Compound	System	Method	Remark	Result
polar orthorhombic (Pca21) Hf0.5Zr0.5O2 with Mg on 3.12% of the cation sites and compensating vacancies on 1.56% of the O sites	(001) film at -2% biaxial strain, one quasi-random Zr16Hf15MgO63 cell, uniform polarization reversal through the tetragonal structure	r²SCAN+rVV10	-	mean travel of the anions relative to the cations 0.565 Å; effective charge of an anion over its travel -2.03 e
clean (110)-oriented NiAl surface	surface Al atom (bonded to 6 Ni and 4 Al, and to C of the adsorbate; level with the adsorbate-free surface's top heavy atom) beside reacted CF (split into C (on Al and Ni) and F (on Al)), adsorbed at a surface density of 1.08 × 10¹⁴ per cm²	RPBE ΔSCF on r²SCAN+rVV10 geometries	its lab check passed, but had no case like this; its calibration, in a metal, may not carry over; other products may be lower	core-level Al 2p3/2 binding energy (from the Fermi level, calibrated to one measured line) 72.63 eV
atomic F adsorbed on Si-terminated tetragonal MoSi2(112) precovered with 7.3 Si per nm²	1.24 nm² cell	optB88-vdW//rev-vdW-DF2	the same calculation in rev-vdW-DF2 missed its lab check on clean surfaces; the surface itself rearranges; the layer rearranges into a lower form than its reference; the search may have missed a lower arrangement of the layer	adsorption energy (negative if bound) -5.37 eV; change in adsorption energy from the clean surface (positive if weaker) 0.23 eV
OH-terminated amorphous SiO2 (4.1 OH nm⁻²)	Cl atom (in ClZr; bonded to Zr) of the adsorbed product of the step O-H* + (O)2ZrCl2* → (O)3ZrCl* + HCl (earlier: ZrCl4 binds at O-H and loses Cl as HCl, then the grafted group loses Cl as HCl to another O-H), adsorbed at a surface density of 0.69 × 10¹⁴ per cm²	HSE06 ΔSCF on r²SCAN+rVV10 geometries	its lab check passed, but had no case like this; one small patch, and a learned potential made the glass; the surface is metastable, as it has a lower form; the product may have lower forms	core-level Cl 2p3/2 binding energy (from the vacuum level of the adsorbate-free surface, calibrated to one measured line) 205.10 eV
reaction Ir(C2H4)2Cp(g) + 1/2 [Al(N(CH3)2)3]2(g) → IrAl(s) + 2/3 CpH(g) + 3 CH3NCH2(g) + 8/3 C2H4(g) + 1/3 CH4(g)	-	RPBE//rev-vdW-DF2	this method missed its lab check, putting depositions too far uphill	electronic reaction energy 1.20 eV; reaction free energy with each gas at 1 bar (200 °C) -3.33 eV; reaction free energy with each gas at 1 bar (300 °C) -4.17 eV; reaction free energy with each gas at 1 bar (400 °C) -5.01 eV
O-precovered Mo(110) (11.4 O per nm²) with adsorbed C6H6	lateral cell area: 1.75 nm²	optB88-vdW//rev-vdW-DF2	the same calculation in rev-vdW-DF2 missed its lab check on clean surfaces; the layer has a lower arrangement that the search missed	adsorption energy (negative if bound) -0.91 eV
low-density amorphous InGaZnO4 (4.75 g/cm³)	O atom (bonded to 1 In and 2 Zn; 2.90 Å from the defect) at an O vacancy holding two H (charge 0; as two H on metals; the missing O was bonded to 1 In, 1 Ga and 1 Zn; nearest metals Ga at 2.0 Å, Zn at 2.2 Å, In at 2.2 Å, Ga at 3.0 Å and Zn at 3.7 Å)	LAK on r²SCAN geometries	such values missed their lab check; a learned potential made the glass	quadrupole coupling C_Q of ¹⁷O 4.89 MHz
polar o-phase of Hf0.5Zr0.5O2 (Pca2₁)	(011)-oriented film, ε = +1% (biaxial), one Hf16Zr16O64 special quasirandom structure, monodomain, x1 along the long cell axis, x3 along P referenced to fluorite	DFT-PBEsol	not checked against measurements	piezoelectric constant e33 -1.50 C/m²; piezoelectric constant e31 -2.02 C/m²; piezoelectric constant e32 -1.74 C/m²; piezoelectric constant e15 -0.36 C/m²; piezoelectric constant e24 0.68 C/m²